BEEF-vdW gives Br substituting for Se in CdInGaSe2Te2 (C2) (1 in 10) a computed widest gap near the Fermi level of 0.947 eV and a computed gap between filled and empty levels of 0.000 eV. DFT-r2SCAN predicts that Hg on the Tl site in In1 Na2 S4 Tl1 (P2/m) (on 1 of 4 sublattice sites) has a substitution energy of 1.18 eV. DFT-HSE06 gives Se on the Te site (next to 4 Ba and 2 Ca) in Ba3 Ca1 Te4 (P2/c) (with 4.17% selenium) a lattice constant a of 8.421 Å, a lattice constant b of 9.731 Å, a lattice constant c of 8.415 Å, a mean distance from the doped site to its 6 nearest neighbours of 3.324 Å and a change in volume per atom of -0.673 %. vdW-DF3-opt2 predicts that In1 Ti3(100) (I4/mmm) (4.0 Å thick layer) (remark: doubtful: it includes the strain energy of another functional's geometry) has a surface energy of 1.78 J/m2. DFT-r2SCAN gives Bi on the Ge site (site 2 of 4) in Ge2 Se2 Sn1 Te1 (P3m1) (on 1 of 12 sublattice sites) a lattice constant a of 4.094 Å, a lattice constant c of 22.36 Å, a mean distance from the doped site to its 6 nearest neighbours of 3.077 Å and a change in volume per atom of 1.480 %. DFT-PBEsol gives N1 O3 Sc3 (P2₁/m) a transverse speed of sound in a polycrystal of 4.992 km/s and an elastic Debye temperature of 736.8 K. DFT-r2SCAN predicts that a neutral Zn vacancy in Pd5 Zn1 (P6̄2m) (Pd-rich environment, 36 atoms per supercell) has a formation energy of 1.48 eV. SCAN+rVV10 predicts that Se on the C site in C1 V2 (P3̄m1) (on 1 of 9 sublattice sites) has a density of states within about 0.4 eV of the Fermi level of 0.610 states/eV per atom.